- ordered Cs$_{0.5}$Rb$_{0.5}$I$_{4}$ (space group Pc, no. 7), biaxial ε$_{∥}$ = +1%, (001) plane: DFT-PBE maximum distance from I to its first-shell neighbors 3.283 Å, strain along the (001) plane normal -0.735 %